Simulation summary

r2SCAN run on La2Rh4ZnGe3 (P-4m2) finished: mean Bader basin volume (La) = 20.8 Å³, mean Bader basin volume (Rh) = 20.1 Å³, mean Bader basin volume (Zn) = 13.6 Å³, mean Bader basin volume (Ge) = 16.5 Å³
r2SCAN run on Ca₂ZnGa (Amm2) finished: mean Bader basin volume (Ca) = 16.4 Å³, mean Bader basin volume (Zn) = 33.7 Å³, mean Bader basin volume (Ga) = 36.5 Å³
r2SCAN run on CsRe(PO₄)₂ (P3̄) finished: mean Bader basin volume (Cs) = 37.5 Å³, mean Bader basin volume (Re) = 10.1 Å³, mean Bader basin volume (P) = 2.9 Å³, mean Bader basin volume (O) = 16.0 Å³
r2SCAN run on MnAu₆Al (I4/mmm) finished: mean Bader basin volume (Mn) = 10.4 Å³, mean Bader basin volume (Au) = 19.6 Å³, mean Bader basin volume (Al) = 6.6 Å³
r²SCAN+rVV10 run on potassium tetrabromoindate (Pnna) finished: mean Bader basin volume (K) = 21.7 Å³, mean Bader basin volume (In) = 18.5 Å³, mean Bader basin volume (Br) = 41.3 Å³
r²SCAN+rVV10 run on Tl₄Y₃BiTe₈ (R3̄m) finished: mean Bader basin volume (Tl) = 32.0 Å³, mean Bader basin volume (Y) = 16.7 Å³, mean Bader basin volume (Bi) = 26.2 Å³, mean Bader basin volume (Te) = 43.2 Å³
r2SCAN run on TaMnRu2 (P4/mmm) finished: mean Bader basin volume (Ta) = 12.7 Å³, mean Bader basin volume (Mn) = 10.9 Å³, mean Bader basin volume (Ru) = 17.9 Å³
r²SCAN+rVV10 run on Cd₃Te₂Se (Cc) finished: mean Bader basin volume (Cd) = 23.8 Å³, mean Bader basin volume (Te) = 43.9 Å³, mean Bader basin volume (Se) = 35.4 Å³
r²SCAN+rVV10 run on Rb₃BiPu₂Se₆ (C2/m) finished: mean Bader basin volume (Rb) = 28.6 Å³, mean Bader basin volume (Bi) = 24.2 Å³, mean Bader basin volume (Pu) = 22.1 Å³, mean Bader basin volume (Se) = 37.8 Å³
r2SCAN run on Y₆In₅Ga (Cmmm) finished: mean Bader basin volume (Y) = 18.4 Å³, mean Bader basin volume (In) = 33.8 Å³, mean Bader basin volume (Ga) = 30.8 Å³
r²SCAN+U+rVV10 run on Ca₅MnBr₁₂ (C2/m) finished: mean Bader basin volume (Ca) = 13.6 Å³, mean Bader basin volume (Mn) = 12.6 Å³, mean Bader basin volume (Br) = 39.8 Å³
r2SCAN run on Mg₂Ag₃Ga (Cmmm) finished: mean Bader basin volume (Mg) = 6.1 Å³, mean Bader basin volume (Ag) = 24.6 Å³, mean Bader basin volume (Ga) = 18.4 Å³
r2SCAN run on Ba₆NiAg₃ (P2₁/c) finished: mean Bader basin volume (Ba) = 38.2 Å³, mean Bader basin volume (Ni) = 37.6 Å³, mean Bader basin volume (Ag) = 50.5 Å³
r2SCAN run on Zr6RhSb2 (P-62m) finished: mean Bader basin volume (Zr) = 17.9 Å³, mean Bader basin volume (Rh) = 26.7 Å³, mean Bader basin volume (Sb) = 30.8 Å³
r2SCAN run on NiPt15Zn4 (P4/mmm) finished: mean Bader basin volume (Ni) = 9.9 Å³, mean Bader basin volume (Pt) = 16.3 Å³, mean Bader basin volume (Zn) = 9.7 Å³
r²SCAN+rVV10 run on C₁₅H₁₃Br₂ClN₂O₃ (P1̄) finished: mean Bader basin volume (C) = 9.7 Å³, mean Bader basin volume (H) = 5.5 Å³, mean Bader basin volume (O) = 16.1 Å³, mean Bader basin volume (N) = 11.9 Å³, mean Bader basin volume (Br) = 37.3 Å³, mean Bader basin volume (Cl) = 28.7 Å³
r²SCAN+rVV10 run on K₂NaLuP₂ (Ibam) finished: mean Bader basin volume (K) = 24.5 Å³, mean Bader basin volume (Na) = 9.9 Å³, mean Bader basin volume (Lu) = 16.9 Å³, mean Bader basin volume (P) = 47.2 Å³
r2SCAN run on Ca2PtIrO6 (C2/m) finished: mean Bader basin volume (Ca) = 10.7 Å³, mean Bader basin volume (Pt) = 12.8 Å³, mean Bader basin volume (Ir) = 12.3 Å³, mean Bader basin volume (O) = 11.2 Å³
r2SCAN run on Nb2VB2 (P4/mbm) finished: mean Bader basin volume (Nb) = 13.1 Å³, mean Bader basin volume (V) = 10.8 Å³, mean Bader basin volume (B) = 10.8 Å³
r2SCAN run on Sc₆Ga₂CO (Fm3̄m) finished: mean Bader basin volume (Sc) = 12.0 Å³, mean Bader basin volume (Ga) = 34.9 Å³, mean Bader basin volume (C) = 16.5 Å³, mean Bader basin volume (O) = 12.2 Å³
r²SCAN+rVV10 run on Rb₃SbS₄ (Pnma) finished: mean Bader basin volume (Rb) = 28.9 Å³, mean Bader basin volume (Sb) = 18.8 Å³, mean Bader basin volume (S) = 37.6 Å³
r2SCAN run on ScHf₂Co₃ (P3̄m1) finished: mean Bader basin volume (Sc) = 10.3 Å³, mean Bader basin volume (Hf) = 14.4 Å³, mean Bader basin volume (Co) = 18.4 Å³
r²SCAN+rVV10 run on Ca₃Sn₂S₇ (P6₃) finished: mean Bader basin volume (Ca) = 13.7 Å³, mean Bader basin volume (Sn) = 16.6 Å³, mean Bader basin volume (S) = 33.6 Å³
r²SCAN+rVV10 run on Cs₂Li₂US₄ (C2/m) finished: mean Bader basin volume (Cs) = 36.1 Å³, mean Bader basin volume (Li) = 3.5 Å³, mean Bader basin volume (U) = 19.9 Å³, mean Bader basin volume (S) = 33.6 Å³
r2SCAN run on CdAlRhO₄ (P4₁22) finished: mean Bader basin volume (Cd) = 16.0 Å³, mean Bader basin volume (Al) = 3.2 Å³, mean Bader basin volume (Rh) = 12.6 Å³, mean Bader basin volume (O) = 11.6 Å³
r2SCAN run on La2Pd2Ga (C2/m) finished: mean Bader basin volume (La) = 23.8 Å³, mean Bader basin volume (Pd) = 26.0 Å³, mean Bader basin volume (Ga) = 18.7 Å³
r2SCAN run on CsNpO4 (P21/c) finished: mean Bader basin volume (Cs) = 34.1 Å³, mean Bader basin volume (Np) = 13.8 Å³, mean Bader basin volume (O) = 16.1 Å³
r²SCAN+U run on PbPuF₆ (R3̄m) finished: mean Bader basin volume (Pb) = 22.8 Å³, mean Bader basin volume (Pu) = 16.7 Å³, mean Bader basin volume (F) = 18.2 Å³
r²SCAN+rVV10 run on Cs₂PdBi₂ (Cmcm) finished: mean Bader basin volume (Cs) = 40.4 Å³, mean Bader basin volume (Pd) = 24.9 Å³, mean Bader basin volume (Bi) = 46.8 Å³
r2SCAN run on Cu₂Ta₄O₁₁ (C2/c) finished: mean Bader basin volume (Cu) = 16.2 Å³, mean Bader basin volume (Ta) = 8.9 Å³, mean Bader basin volume (O) = 12.8 Å³
r2SCAN run on AuAlBi (P4/nmm) finished: mean Bader basin volume (Au) = 30.2 Å³, mean Bader basin volume (Al) = 8.0 Å³, mean Bader basin volume (Bi) = 27.8 Å³
r²SCAN+rVV10 run on Cs₃AlS₃ (P2₁/c) finished: mean Bader basin volume (Cs) = 37.7 Å³, mean Bader basin volume (Al) = 5.3 Å³, mean Bader basin volume (S) = 38.2 Å³